First-principles data

Co2AlGaGe2 [Pmc21], 1 + 1 superlattice | BEEF-vdW | energy of formation: -0.19 eV per atom
orthorhombic Mo2NiPt [Pmm2], 3/3 SL | r²SCAN | mean distance from Ni to its 12 nearest neighbours: 2.679 Å
hexagonal Ba2Sr2Pt2AuZn [P-6m2], 2/2 SL | EV93 | density of states within about 0.4 eV of the Fermi level: 0.666 states/eV per atom
CaNi2GeSi [P4/nmm] | r²SCAN | volume: 15.5 Å³ per atom
B27 TiSi | GGA-PBEsol | energy of formation: -0.85 eV per atom [experimental value: formation enthalpy = -39.2 kcal/mol, or -0.85 eV/atom (298 K)]
tetragonal K2Na2PoTe [P4mm], 1/1 SL | GGA-PBEsol | volume: 35.3 Å³ per atom
orthorhombic MnVFeSi [Pmm2], 4/4 SL | GGA-PBEsol (remark: doubtful) | energy of formation: -0.32 eV per atom
RbKCu2C4 [P-4m2], 1 + 1 superlattice | HSE | volume: 24.8 Å³ per atom
cubic TiIrRhZn [F-43m] | OFR2 (remark: doubtful: the average over energy may be far from the value at the Fermi level itself, and can even change the other way) | density of states within about 0.4 eV of the Fermi level: 0.258 states/eV per atom
trigonal AgAuIn4 [P-3m1], 2/2 SL | r²SCAN | density: 9.171 g/cm³ | mean distance to the nearest neighbour: 2.859 Å | lattice constant a: 3.505 Å | lattice constant c: 26.01 Å | mean distance from Ag to its 6 nearest neighbours: 2.888 Å | mean distance from Au to its 6 nearest neighbours: 2.830 Å
orthorhombic InGa2AsPSb [Pmn21], 2/2 SL | PET-MAD-S 1.6 (machine-learned potential) | bulk modulus: 58 GPa
Ge2AsP [Aem2], 4 + 4 superlattice | HSE | density of states within about 0.4 eV of the Fermi level: 0.208 states/eV per atom
SnAsSe3, sheet, two layers, turned 180°, Se over Se | r²SCAN | work function: 5.14 eV
monoclinic ordered InAs0.5P0.5 [Cm] | GGA-PBEsol | energy of formation: -0.19 eV per atom
PdCuTe4 [P2/m] | r²SCAN | calculated band gap: 0.00 eV
orthorhombic TaNb2Mo3 [Cmmm] | GGA-PBEsol | volume: 16.3 Å³ per atom
NdCd [Pm-3m] | MVS | calculated band gap: 0.00 eV
tetragonal Y3PSb2 [I4/mmm] | HSE | density of states within about 0.4 eV of the Fermi level: 0.096 states/eV per atom
trigonal SrCaAu2Bi2 [P3m1], 2/2 SL | WC | calculated band gap: 0.00 eV
Ni4CuAu [P-3m1], 1 + 1 superlattice | SevenNet-l3i5 (machine-learned potential) | shear modulus (Hill average): 46.00 GPa | Young's modulus (Hill average): 123.9 GPa | elastic constant C11: 204.0 GPa | elastic constant C12: 89.15 GPa | elastic constant C13: 101.7 GPa | elastic constant C33: 222.7 GPa
Ba2SnPbO6 [P4/mmm], 2 + 2 superlattice | SevenNet-l3i5 (machine-learned potential) | energy of formation: -1.93 eV per atom
tetragonal Y2Co3RuGe4 [P-4m2] | r²SCAN | volume: 16.2 Å³ per atom
tetragonal LaSCl [P4/nmm] | LDA+U+SOC | calculated band gap: 0.83 eV
monoclinic Ga4P2SbAs [Pm], 2/2 SL | PET-OMAD-S (machine-learned potential) | shear modulus (Hill average): 37.17 GPa | Young's modulus (Hill average): 93.93 GPa | Poisson's ratio (Hill average): 0.264 | Vickers hardness (empirical estimate): 5.612 GPa | longitudinal speed of sound in a polycrystal: 4.847 km/s | transverse speed of sound in a polycrystal: 2.747 km/s